When EuSi4O9 (P-6c2) is calculated with PBE+U, the magnetization M is 0.5 μ_B/atom. We ran DFT (PBE) on GdYAs2 (R-3m) and found that its magnetization M is 1.7 μ_B/atom. We ran DFT (PBE) on hexagonal strontium manganite (P63/mmc) (biaxially strained by -1.5% in the (0001) plane) (remark: not the ground state) and found that its magnetization M is 0.6 μ_B/atom. We ran optB86b-vdW on FeCoNi2 (Pmm2) and found that its magnetization M is 1.4 μ_B/atom. When MgCdCr4Se8 (F-43m) (alternating spin-up and spin-down (001) planes) is calculated with PBEsol+U, the magnetization M is 0.0 μ_B/atom. When Ni3Zn (Pm-3m) (in the unit cell of Ni3Si) is calculated with r²SCAN+rVV10, the magnetization M is 0.3 μ_B/atom. We ran DFT (PBEsol) on ZrVAl6 (P4/mmm) (under +0.75% shear between [110] and [001]) and found that its magnetization M is 0.2 μ_B/atom. When CuCrO2 (cuprous chromite) (C2/m) (+2.4% [001] uniaxial strain, lateral dimensions fixed) is calculated with DFT (r2SCAN), the magnetization M is 0.0 μ_B/atom. We ran PW91 on WMoCo6 (P-6m2) (at 2.5 gigapascals) and found that its magnetization M is 0.2 μ_B/atom. When CoPtPdMn (Pmmm) ([010] axis strained uniaxially by -2.4%) is calculated with DFT (LDA), the magnetization M is 0.0 μ_B/atom. When CaVPt (Pbcm) is calculated with DFT (PBE), the magnetization M is 0.0 μ_B/atom. In experiments on BiFeO3 (perovskite), the saturation moment per atom is 0.01 μB (in a saturating field, 5 K, weak ferromagnetism of canted antiferromagnet, epitaxial film, SQUID magnetometry). When R-phase bismuth ferrite (+2% [0001] uniaxial strain, lateral dimensions fixed) is calculated with PBE+U, the magnetization M is 0.0 μ_B/atom. We ran DFT (PBEsol) on FeB2 (iron diboride) (P6/mmm) and found that its magnetization M is 0.2 μ_B/atom. We ran DFT (r2SCAN) on TiW3Co8 (P-4m2) (remark: doubtful) and found that its magnetization M is 1.0 μ_B/atom. When Mn2P2S3Se3 (Cm) (biaxially strained by -1.5% in the (001) plane) is calculated with rSCAN, the magnetization M is 0.0 μ_B/atom. When CaCrO2 (P4/mmm) is calculated with DFT (PBE), the magnetization M is 0.0 μ_B/atom. When CsMnI3 (cesium manganese iodide) (P63/mmc) (biaxially strained by +1% in the (0001) plane) is calculated with DFT (PBE), the magnetization M is 0.0 μ_B/atom. We ran DFT (PBEsol) on Ti3VO8 (P-4m2) (at 5 gigapascals) and found that its magnetization M is 0.1 μ_B/atom. We ran DFT (PBE) on La2Fe15Co2 (R-3m) and found that its magnetization M is 2.0 μ_B/atom. When B2 MnNi is calculated with DFT (r2SCAN), the magnetization M is 2.4 μ_B/atom. We ran DFT (LDA) on a sheet of VPBr (-1% biaxial strain in its plane) (remark: doubtful: the smearing may have much effect on the result) and found that its magnetization M is 0.0 μ_B/atom. We ran hybrid DFT (HSE06) on V3MoO6 (R3) (remark: doubtful) and found that its magnetization M is 0.3 μ_B/atom. When MnFePd6 (P4/mmm) (in the unit cell of MnFeNi6) is calculated with WC, the magnetization M is 1.0 μ_B/atom. We ran revTPSS on CaFeOS (Cmc21) (at 8 gigapascals) and found that its magnetization M is 0.0 μ_B/atom.